Relaxed structures from a DFT study of S on N's site next to a vacancy of N in AlN (P63mc)

They can include metastable forms, forms that only their symmetry keeps from distorting, and reference structures, such as a clean host or a free molecule. Many lattices were held, and may come from another functional. Learned potentials proposed many of the starting structures, and made any amorphous part.

A supercell with the defect (80 Al, 78 N and 1 S atoms, charge -2), relaxed in r2SCAN:
159
Lattice="-12.4285 0 0 6.2142 -5.3817 9.9579 -1.5536 13.4542 0" pbc="T T T"
Al -12.437 1.797 0.015
Al -9.33 1.796 0.016
Al -6.209 1.805 0.009
Al -3.111 1.805 0.011
Al -7.762 4.486 0.004
Al -4.648 4.488 0.009
Al -6.191 7.164 0.018
Al -10.896 9.851 0.024
Al -4.648 9.861 0.011
Al -1.553 9.858 0.018
Al -12.444 12.553 0.034
Al -3.118 12.551 0.01
N 0.039 7.217 1.729
N -10.87 4.451 1.837
N -9.27 7.182 1.844
N -10.887 -0.902 1.924
N -7.775 -0.898 1.889
N -4.661 -0.886 1.874
N -1.555 -0.898 1.908
N -9.328 1.793 1.913
N -6.21 1.809 1.911
N -3.098 1.811 1.91
N 0 1.796 1.905
N -7.764 4.486 1.91
N -4.645 4.492 1.908
N -1.539 4.494 1.861
N -6.19 7.168 1.914
N -3.107 7.174 1.857
N -10.883 9.85 1.914
N -7.764 9.868 1.885
N -4.656 9.869 1.898
N -1.557 9.86 1.902
Al -10.875 6.287 2.152
Al -10.883 0.891 2.502
Al -7.762 0.893 2.474
Al -4.651 0.905 2.478
Al -1.553 0.897 2.494
Al -9.324 3.587 2.487
Al -6.193 3.602 2.5
Al -3.067 3.621 2.508
Al -0.015 3.608 2.51
Al -7.744 6.285 2.488
Al -4.608 6.293 2.506
Al -3.099 8.943 2.531
Al -0.025 8.924 2.536
Al -9.318 8.973 2.474
Al -6.206 8.976 2.481
Al -10.878 11.644 2.489
Al -1.563 11.637 2.514
Al -7.765 11.667 2.457
Al -4.669 11.661 2.483
Al -1.48 6.351 2.586
N -9.306 -1.796 4.389
N -6.205 -1.767 4.371
N -0.015 -1.807 4.408
N -3.145 -1.745 4.386
N -7.744 0.897 4.38
N -4.652 0.93 4.382
N -1.562 0.875 4.393
N 1.568 0.86 4.397
N 0.022 3.473 4.396
N -9.29 3.552 4.39
N -6.184 3.62 4.399
N -3.06 3.614 4.404
N -7.694 6.291 4.391
N -4.572 6.318 4.405
S 1.475 6.331 4.378
N -9.284 9.012 4.383
N -6.236 8.984 4.392
N 0.006 9.023 4.402
N -3.234 9.102 4.395
Al -0.648 7.137 4.937
Al -7.765 -0.899 4.96
Al -4.671 -0.855 4.969
Al -1.564 -0.914 4.978
Al 1.551 -0.939 4.975
Al -0.005 1.729 4.989
Al -9.303 1.754 4.967
Al -6.199 1.819 4.964
Al -3.086 1.825 4.976
Al -7.751 4.495 4.978
Al -4.593 4.526 4.988
Al -1.466 4.608 5.033
Al -6.133 7.192 4.987
Al -1.59 9.798 4.993
Al 1.542 9.848 4.983
Al -7.756 9.909 4.974
Al -4.723 9.931 4.996
Al 1.541 4.244 5.073
Al -9.104 7.301 5.07
Al -3.023 7.303 5.087
N -6.222 -3.586 6.877
N -3.146 -3.555 6.9
N -0.023 -3.581 6.912
N 3.114 -3.586 6.888
N -7.769 -0.902 6.856
N -4.674 -0.889 6.872
N -1.56 -0.899 6.882
N 1.556 -0.912 6.876
N -6.212 1.8 6.867
N -3.11 1.78 6.88
N 0.014 1.759 6.886
N 3.11 1.786 6.862
N 1.557 4.44 6.926
N -7.776 4.491 6.87
N -4.658 4.496 6.885
N -9.294 7.188 6.921
N -6.24 7.178 6.888
N 0.008 7.192 6.946
N -1.55 4.385 6.985
N -3.239 7.236 7.033
Al -1.597 6.278 7.305
Al -7.768 0.889 7.436
Al -6.211 3.605 7.44
Al -6.223 -1.795 7.453
Al -3.115 -1.78 7.468
Al -0.002 -1.798 7.471
Al 3.107 -1.801 7.463
Al -4.658 0.897 7.45
Al -1.548 0.892 7.465
Al 1.563 0.876 7.466
Al -0.01 3.547 7.521
Al -3.113 3.576 7.483
Al 3.123 3.572 7.488
Al -7.765 6.272 7.501
Al -4.703 6.281 7.526
Al 1.526 6.283 7.455
Al -6.224 8.97 7.482
Al -3.141 9.001 7.517
Al -0.01 8.957 7.461
Al 3.097 8.983 7.496
N -6.221 -1.804 9.34
N 4.658 0.89 9.311
N -6.226 3.61 9.318
N -1.571 6.275 9.339
N -4.67 -4.487 9.385
N -1.561 -4.456 9.416
N 1.554 -4.462 9.383
N 4.657 -4.483 9.387
N -3.098 -1.795 9.364
N 0.005 -1.78 9.379
N 3.11 -1.789 9.358
N -4.643 0.883 9.351
N -1.533 0.892 9.362
N 1.564 0.888 9.356
N -3.131 3.587 9.379
N 0.016 3.568 9.408
N 3.12 3.58 9.367
N -7.775 6.275 9.388
N -4.699 6.262 9.42
N 1.562 6.267 9.368
Al -4.666 -0.928 9.907
Al -6.229 1.814 9.857
Al -3.076 1.805 9.913
Al -1.557 4.497 9.922
Al -3.111 7.168 9.921
Al -0.019 7.17 9.901
Al 4.663 -0.886 9.952
Al 3.12 1.785 9.956
